2H-MoTe2 (P63/mmc) with Br on 1.56% of the Te sites (4.1×10²⁰ cm⁻³), bulk layered crystal, periodic array of neutral dopants, at the undoped r2SCAN+rVV10 lattice, site symmetry 3m, no spin-orbit coupling by r²SCAN on r²SCAN+rVV10 geometries (remark: not checked against measurements; another form is close in energy, and other methods may prefer it) → energy of the conduction valley at K relative to the band edge (undoped host) 0.139 eV, change on doping in the energy of the conduction valley at K relative to the band edge 0.012 eV, depth of the valence valley at K below the valence band edge (undoped host) 0.071 eV, change on doping in the depth of the valence valley at K below the valence band edge -0.002 eV
2H-MoTe2 (P63/mmc) substitutionally doped with antimony to 5.4×10²⁰ cm⁻³ (2.08% of the tellurium sites), layered bulk, neutral dopants in a periodic supercell, undoped r2SCAN+rVV10 lattice parameters, without SOC by r²SCAN on r²SCAN+rVV10 geometries (remark: not checked against measurements) → energy of the conduction valley at K relative to the band edge (undoped host) 0.139 eV, change on doping in the energy of the conduction valley at K relative to the band edge -0.001 eV, depth of the valence valley at K below the valence band edge (undoped host) 0.071 eV, change on doping in the depth of the valence valley at K below the valence band edge 0.008 eV
2H-MoTe2 (P63/mmc) substitutionally doped with selenium to 5.4×10²⁰ cm⁻³ (2.08% of the tellurium sites), layered bulk, neutral dopants in a periodic supercell, undoped r2SCAN+rVV10 lattice parameters, without SOC by LAK on r²SCAN+rVV10 geometries (remark: not checked against measurements) → energy of the conduction valley at K relative to the band edge (undoped host) 0.172 eV, change on doping in the energy of the conduction valley at K relative to the band edge -0.018 eV, depth of the valence valley at K below the valence band edge (undoped host) 0.025 eV, change on doping in the depth of the valence valley at K below the valence band edge 0.015 eV